Computed values

Calculations on polar o-HfO2 with 12.5% of the cations replaced by Sc and 3.12% of the O sites left vacant as compensation (epitaxially strained to the (111) plane of the polar phase at 0% biaxial strain, in its own lowest-energy orientation, single Hf28Sc4O62 SQS) with r2SCAN+rVV10 (remark: not checked against measurements) yield a smallest of the three pseudocubic lattice parameters of 5.035 angstrom, an intermediate edge length of the pseudocubic cell of 5.066 angstrom and a longest pseudocubic lattice parameter of 5.198 angstrom.

Calculations on polar o-ZrO2 with 6.25% of the cations replaced by Er and 1.56% of the O sites left vacant as compensation (epitaxially strained to the (001) plane of the polar phase at +2% biaxial strain, in its own lowest-energy orientation, single Zr30Er2O63 SQS) with r²SCAN (remark: not checked against measurements) yield a smallest of the three pseudocubic lattice parameters of 5.031 angstrom, an intermediate edge length of the pseudocubic cell of 5.188 angstrom and a longest pseudocubic lattice parameter of 5.400 angstrom.

With r²SCAN, we obtain for tetragonal P42/nmc ZrO2 co-doped with Al on 6.25% of cation sites and Cl on 3.12% of anion sites (zero external stress, random alloy modelled by one Zr30Al2O62Cl2 SQS) (remark: not checked against measurements) a smallest of the three pseudocubic lattice parameters of 5.111 angstrom, an intermediate edge length of the pseudocubic cell of 5.115 angstrom and a longest pseudocubic lattice parameter of 5.277 angstrom.

With r2SCAN+rVV10, we obtain for O-deficient orthorhombic Pca2_1 Hf0.5Zr0.5O2 with uncompensated vacancies on 3.12% of the O sites (epitaxially strained to the (111) plane of the polar phase at +2% biaxial strain, in its own lowest-energy orientation, single Hf16Zr16O62 SQS) (remark: not checked against measurements) a smallest of the three pseudocubic lattice parameters of 5.077 angstrom, an intermediate edge length of the pseudocubic cell of 5.086 angstrom and a longest pseudocubic lattice parameter of 5.296 angstrom.

Calculations on polar orthorhombic (Pca21) Hf0.5Zr0.5O2 with Ba on 3.12% of the cation sites and compensating vacancies on 1.56% of the O sites (clamped to the polar phase's (001) plane at -1% biaxial strain, in its own lowest orientation, one quasi-random Zr16Hf15BaO63 cell) with GGA-PBEsol (remark: not checked against measurements) yield a smallest of the three pseudocubic lattice parameters of 4.987 angstrom, an intermediate edge length of the pseudocubic cell of 5.118 angstrom and a longest pseudocubic lattice parameter of 5.210 angstrom.

With r2SCAN+rVV10, we obtain for nitrogen-doped polar orthorhombic Hf0.5Zr0.5O2 (space group Pca2_1), N on 3.12% of anion sites, compensating V_O on 1.56% of O sites (epitaxially strained to the (111) plane of the polar phase at +2% biaxial strain, in its own lowest-energy orientation, single Hf16Zr16O61N2 SQS) (remark: not checked against measurements) a smallest of the three pseudocubic lattice parameters of 5.085 angstrom, an intermediate edge length of the pseudocubic cell of 5.110 angstrom and a longest pseudocubic lattice parameter of 5.302 angstrom.